According to r²SCAN+U, O₆Si₂SrV (space group C2/c) (temp. 600 K) has a κph of 3.8 W/mK, a phonon thermal conductivity of the isotopically pure crystal of 3.8 W/mK, a κL at 100 nm grain size of 3.2 W/mK, a phonon thermal diffusivity Dph of 1.2 mm²/s, an isochoric heat capacity per unit volume of 3.08 MJ/(m³ K) and a specific-heat-weighted anharmonic phonon linewidth in percent of frequency of 2.6.

According to r²SCAN+U and HSE06, CrF₆InSc (space group C2) (remark: signs depend on the cell's orientation) has a piezo constant e34 of 0.14 C/m² and a piezo constant e36 of 0.15 C/m².

At the r2SCAN level, aluminum arsenate (space group I4̄) shows a vibrational Helmholtz energy A_vib at 50 K of 87 meV/atom, a vibrational Helmholtz energy A_vib at 100 K of 85 meV/atom, a vibrational Helmholtz energy A_vib at 200 K of 76 meV/atom, a vibrational Helmholtz energy A_vib at 298 K of 61 meV/atom, a vibrational Helmholtz energy A_vib at 600 K of -17 meV/atom and a vibrational Helmholtz energy A_vib at 1000 K of -172 meV/atom.

According to r2SCAN, Y6CrSi2S14 (space group P1) has a ΔEf of -1.86 eV per atom.